Computed values

Formula	Symmetry	Case	experiment	Theory	Remark	Formation energy [eV atom⁻¹]
CuCoMgO₃	#31	-	-	PBEsol	doubtful	-1.26
Ga₂AgAsSeS	#20	-	-	PBEsol	-	-0.39
Cd₃ZnPd₂₀	#139	-	-	r2SCAN	-	-0.14
ThOHCl	R-3m	sheet, 1 layer	-	rVV10	-	-2.47
Zr3Re8Al	P3m1	-	-	LAK	doubtful: it includes the strain energy of another functional's geometry	-0.38
K₄Cs₂IBr₅	#65	-	-	PET-OMat-S (machine-learned potential)	-	-1.80
BiLa₃Se₂	#164	-	-	PBEsol	-	-1.69
Li4Ba4BiSb3	I4mm	-	-	HSE06	-	-1.08
BiCaO₂I	#107	-	-	LDA	-	-2.04
SnAlAgSe₄	#74	-	-	SevenNet-0 (machine-learned potential)	-	-0.49
In2GaAlAs4	Amm2	-	-	LAK	doubtful: it includes the strain energy of another functional's geometry	-0.46
Au₈Cs₂Rb₂As₃P	#21	-	-	r2SCAN	-	-0.43
Sr₃As₂	#164	-	Sr3As2 (phase not stated): formation enthalpy -147.3 kcal/mol (298 K)	PBEsol+D3(BJ)	doubtful: it includes the strain energy of another functional's geometry	-1.14
W₂S₂SeTe	#8	-	-	MS-B86bl	doubtful: it includes the strain energy of another functional's geometry	-0.45
SnGaCu	#166	-	-	r2SCAN	-	0.01
TlLa₅SeS₃	#8	-	-	BLYP	doubtful: it includes the strain energy of another functional's geometry	-1.76